Computed values

We ran r²SCAN on LaSi₃N₅ [P2₁2₁2₁] and found that its me*[100] is 2.5 m₀, its electron effective mass along [010] is 3.5 m₀ and its electron effective mass along the c axis is 8.2 m₀. We ran r²SCAN on rubidium hexafluorosilicate [P6₃mc] and found that its ab-plane effective electron mass is 0.53 m₀ and its electron effective mass along the c axis is 0.51 m₀. When Ag₃Br₂Cl [P3m1] is calculated with r²SCAN+rVV10, the ab-plane effective electron mass is 0.27 m₀ and the electron effective mass along the c axis is 0.28 m₀. We ran r²SCAN+rVV10 on Sr₂(C₂HO₄)₂(C₂O₄)·2H₂O [P2₁/c] and found that its effective electron mass at 4° to the [101̄] direction is 1.6 m₀ and its effective electron mass at 19° to the [101] direction is 4.8 m₀. When KNaRuCl₆ [P3̄1c] is calculated with r²SCAN+rVV10, the ab-plane effective electron mass is 27 m₀ and the electron effective mass along the c axis is 38 m₀. When NaEuW₂O₈ [I4̄] is calculated with r²SCAN, the ab-plane effective electron mass is 25 m₀. When aluminum selenide [P2₁/c] is calculated with r²SCAN+rVV10, the me*[100] is 0.36 m₀, the electron effective mass along [010] is 0.57 m₀ and the electron effective mass along the c axis is 1.6 m₀. We ran r²SCAN on K₂RhO₃ [P6₃/mcm] and found that its electron effective mass along the c axis is 5.1 m₀. When RbLi₂AcBr₆ [R3̄] is calculated with r²SCAN+rVV10, the ab-plane effective electron mass is 0.44 m₀ and the electron effective mass along the c axis is 0.49 m₀. When CuNbO₃ [P1̄] is calculated with r²SCAN, the effective electron mass at 12° to the [11̄1] direction is 0.86 m₀, the effective electron mass at 18° to the [110] direction is 2.7 m₀ and the effective electron mass at 3° to the [011] direction is 5.5 m₀. When KTlV₂Br₈ [R3̄] is calculated with r²SCAN+U+rVV10, the ab-plane effective electron mass is 10 m₀. We ran r²SCAN+rVV10 on Rb₄GaBr₇ [C2] and found that its electron effective mass at 4° from the a axis is 0.83 m₀, its effective mass of electrons at an angle of 4° to the normal of the ab plane is 1.7 m₀ and its electron effective mass along [010] is 1.8 m₀.